DFT results

According to r²SCAN, Sr2AlO3H [I4mm] (-3% biaxial strain in the (110) plane) (remark: doubtful: two programs disagree under PBEsol) has an energy relative to the unstrained cell of 19.69 meV/atom.
At the GGA-PBEsol level, Mg2ZnN2 [I4/mmm] (-2.4% isotropic strain within the (100) plane) shows an energy relative to the unstrained cell of 16.27 meV/atom and a mean in-plane stress, positive in tension of -9.002 GPa.
At the GFN1-xTB (tight binding) level, wurtzite BP ((10-10)-plane biaxial strain: +1.5%, cell clamped out of plane) shows an energy relative to the unstrained cell of 7.009 meV/atom and a mean in-plane stress, positive in tension of 6.037 GPa.
According to SevenNet-l3i5 (machine-learned potential), In3GaPSb3 [Pm] (+4.5% shear strain between [001] and [010]) has an energy relative to the unstrained cell of 3.544 meV/atom and a shear stress of 0.783 GPa.
According to r²SCAN, Cu2ZnGeTe3S [Cm] (uniaxially strained by +1.2% along [010]) has an energy relative to the unstrained cell of 0.879 meV/atom and a uniaxial stress, positive in tension of 0.936 GPa.
According to r2SCAN+SOC, CsYSnCl6 [P312] (-2.25% isotropic strain within the (0001) plane) has an energy relative to the unstrained cell of 3.028 meV/atom and a mean in-plane stress, positive in tension of -0.563 GPa.
At the GGA-PBEsol level, ScZnAlO4 [R3m] (-1.2% uniaxial strain along [0001]) shows an energy relative to the unstrained cell of 1.159 meV/atom and a uniaxial stress, positive in tension of -2.674 GPa.
According to GFN1-xTB (tight binding), Si2GeSn [Fmm2] (uniaxially strained by +1.5% along [001]) has an energy relative to the unstrained cell of 0.942 meV/atom and a uniaxial stress, positive in tension of 0.795 GPa.
At the PET-OMat-S (machine-learned potential) level, Ti2VSi3 [Amm2] (-0.8% isotropic strain within the (100) plane) shows an energy relative to the unstrained cell of 0.777 meV/atom and a mean in-plane stress, positive in tension of -1.166 GPa.
According to PET-OMat-S+D3(BJ) (machine-learned potential), Si3GeTe4I4 [P1] (-2.25% isotropic strain within the (010) plane) has an energy relative to the unstrained cell of 3.837 meV/atom and a mean in-plane stress, positive in tension of -0.830 GPa.
At the PET-OMAD-S+D3(BJ) (machine-learned potential) level, Be2SSe [P-4m2] ((100)-plane biaxial strain: +2%, cell clamped out of plane) shows an energy relative to the unstrained cell of 7.933 meV/atom and a mean in-plane stress, positive in tension of 4.066 GPa.
According to r²SCAN, SiO2 [I-42d] (uniaxially strained by +2% along [110]) has an energy relative to the unstrained cell of 0.928 meV/atom and a uniaxial stress, positive in tension of 1.011 GPa.
At the PET-OMAD-S (machine-learned potential) level, HfSn2PtS8 [C2/m] (+3% isotropic strain within the (100) plane) shows an energy relative to the unstrained cell of 7.023 meV/atom and a mean in-plane stress, positive in tension of 1.590 GPa.
At the PET-OMAD-S (machine-learned potential) level, rock-salt KF (+0.8% isotropic strain within the (111) plane) shows an energy relative to the unstrained cell of 0.389 meV/atom and a mean in-plane stress, positive in tension of 0.410 GPa.
At the r2SCAN+SOC level, trirutile MgBi2O6 (+1% isotropic strain within the (001) plane) shows an energy relative to the unstrained cell of 1.708 meV/atom and a mean in-plane stress, positive in tension of 2.131 GPa.
According to SevenNet-0 (machine-learned potential), KSrCO3F [P-6m2] ((0001)-plane biaxial strain: -3%, cell clamped out of plane) has an energy relative to the unstrained cell of 11.28 meV/atom and a mean in-plane stress, positive in tension of -3.967 GPa.
According to GGA-PBEsol, LaAuS2 [P21/m] (uniaxially strained by +1.2% along [100]) has an energy relative to the unstrained cell of 0.572 meV/atom and a uniaxial stress, positive in tension of 0.485 GPa.
At the GGA-PBEsol level, half-Heusler NbRuSb [F-43m] ((001)-plane biaxial strain: -3.6%, cell clamped out of plane) shows an energy relative to the unstrained cell of 72.94 meV/atom and a mean in-plane stress, positive in tension of -18.09 GPa.
According to PET-OMat-S (machine-learned potential), B2NP [P-4m2] (-3% isotropic strain within the (110) plane) has an energy relative to the unstrained cell of 27.21 meV/atom and a mean in-plane stress, positive in tension of -17.56 GPa.
According to HSE06, atokite (Pd3Sn) (+0.75% isotropic strain within the (111) plane) has an energy relative to the unstrained cell of 2.069 meV/atom and a mean in-plane stress, positive in tension of 2.158 GPa.
At the PET-MAD-S 1.6 (machine-learned potential) level, Pb2SeTe [Pmm2] (uniaxially strained by +1.6% along [010]) shows an energy relative to the unstrained cell of 2.240 meV/atom and a uniaxial stress, positive in tension of 1.350 GPa.
At the PET-OMAD-S (machine-learned potential) level, SiS2 [Pna21] ((001)-plane biaxial strain: +1.5%, cell clamped out of plane) shows an energy relative to the unstrained cell of 1.924 meV/atom and a mean in-plane stress, positive in tension of 0.922 GPa.
According to r2SCAN+rVV10, Mg2Si [Fm-3m] (uniaxially strained by +1.2% along [001]) has an energy relative to the unstrained cell of 1.136 meV/atom and a uniaxial stress, positive in tension of 1.445 GPa.
At the PET-MAD-S 1.6 (machine-learned potential) level, PNO [I212121] (-3% biaxial strain in the (010) plane, other dimensions held) shows an energy relative to the unstrained cell of 13.61 meV/atom and a mean in-plane stress, positive in tension of -6.240 GPa.